First-principles data

Sb4S3Te3 (No. 12) by MACE-MPA-0+D3(BJ) (machine-learned potential) => bulk modulus 28 GPa
platinum silicide PtSi (No. 216) by r2SCAN meta-GGA => density of states within about 0.2 eV of the Fermi level 0.387 states/eV per atom, mean Fermi velocity 10.03 10⁵ m/s
RuRhNiAl intermetallic (No. 216) by DFT (PBEsol) => lowest optical phonon at the zone centre (negative if imaginary) 166.4 cm⁻¹
WMoP2As2 (No. 8), uniaxial [001] strain of +2% by vdW-DF-cx => density of states within about 0.2 eV of the Fermi level 0.207 states/eV per atom, energy relative to the unstrained cell 4.344 meV/atom, uniaxial stress, positive in tension 4.113 GPa
hafnium titanium oxide HfTiO4 (No. 123), constrained to the HfZrO4 lattice by DFT (PBEsol) => mean distance to the nearest neighbour 2.173 Å, mean distance from the Ti site to its 8 nearest neighbours 2.167 Å
Sn2Si3Ge5 (No. 119), +2.4% biaxial strain parallel to (001), zero out-of-plane strain by vdW-DF => mean in-plane stress, positive in tension 2.446 GPa
GeSi3O8 (No. 12), biaxial ε∥ = -3%, (100) plane by DFT (PBE) => lattice constant a 8.828 Å, lattice constant b 5.335 Å, lattice constant c 4.170 Å, density 4.817 g/cm³, mean distance to the nearest neighbour 1.759 Å, shortest distance from Si to its first shell of neighbours 1.745 Å
Ge5C (No. 189), biaxial ε∥ = +1%, (0001) plane by DFT (PBE) => density of states within about 0.4 eV of the Fermi level 0.087 states/eV per atom, energy relative to the unstrained cell 2.348 meV/atom, mean in-plane stress, positive in tension 2.043 GPa